Simulation summary

| Compound | Case | Method | Remark | Shortest bond from adsorbate F to surface Ga [angstrom] |
|---|---|---|---|---|
| atomic F adsorbed on GaN(0001), with three F for every four top Ga atoms | coverage 0.95 per nm² | r2SCAN+rVV10 | a self-trapped state could be lower; the gap nearly closes, so it's sensitive to the cell and method; the slab has an unscreened polarization field; a bond of the surface opens | 2.01 |